Q: What does r2SCAN+rVV10 give for RbNbBr<sub>6</sub> [No. 216]?
A: The volume per atom is 35.3 A^3/atom.